Compound & Space group & System & Theory & Mean lattice constant a (of the host's cell) [Å] & Mean lattice constant c (of the host's cell) [Å] \\
\hline
Ru & P6_3/mmc & ordered alloy with Re substituting for 1 of 16 Ru atoms, cell formula Ru15Re, SG P-6m2, charge 0 & r²SCAN & 2.707 & 4.271 \\